Computed values

At the r2SCAN level, an In atom (bonded to 6 O; 3.76 Å from the defect) (the lower in shift of 2 such) at an O vacancy holding one H (charge +1; as H on metal; the missing O was bonded to 1 In and 3 Zn; nearest metals Zn at 1.9 Å, Zn at 2.3 Å, In at 2.6 Å, Zn at 2.9 Å and Ga at 3.2 Å) in a-InGaZnO4 cooled at a rate of 270 × 10¹² K/s (remark: not checked against measurements; a learned potential made the glass; includes a lasting rearrangement of the glass; without the cell's charged background, about 0.2 eV higher per unit of positive charge; with the core hole its sign may differ) shows an initial-state In 1s core-level binding energy shift relative to the In average in the defect-free film of -0.92 eV and a change in the atom's initial-state In 1s binding energy on introducing the defect of -0.25 eV.